[PET-OMat-S (machine-learned potential)] tetranickel nitride in Pm-3m: bulk modulus = 201 GPa
[LDA] lithium lead hydride (LiPbH3) in Pm-3m: bulk modulus = 52 GPa
[PET-MAD-S 1.6 (machine-learned potential)] sodium lithium arsenide (Na3Li3As2) in P3m1: bulk modulus = 26 GPa
[SevenNet-l3i5 (machine-learned potential)] CuCoPtNi in Pmmm: bulk modulus = 208 GPa
[SevenNet-0 (machine-learned potential)] Al3N2P in Imm2: bulk modulus = 127 GPa
[PBE] CaF2-type nickel disilicide: bulk modulus = 145 GPa
[rigid-ion Morse (force field)] SnSiO4 in F-43m: bulk modulus = 97 GPa
[SevenNet-0+D3(BJ) (machine-learned potential)] bismuth indium oxide (BiIn3O6) in R3: bulk modulus = 136 GPa